compound; system; theory; remark; base-10 logarithm of the forward rate constant in s⁻¹ at 25 °C, with the adsorbed state as the initial state; base-10 logarithm of the forward rate constant in s⁻¹ at 250 °C, with the adsorbed state as the initial state; base-10 logarithm of the forward rate constant in s⁻¹ at 600 °C, with the adsorbed state as the initial state
silanol-terminated alpha-cristobalite SiO2 (101) surface, 4.9 OH nm⁻², all single silanols; "etch step (*O)3SiF + HF(g) + H2O(g) → (*O)2SiF2 + *OH + H2O(g) (HF breaking the Si-O back bond, with H2O as the proton's relay; biaxially strained by +4%), simulation cell with a 1.76 nm² cross-section parallel to the surface"; transition-state theory on RPBE//r2SCAN+rVV10; r2SCAN+rVV10 missed its lab check on barriers; -15.9; -4.1; 2.1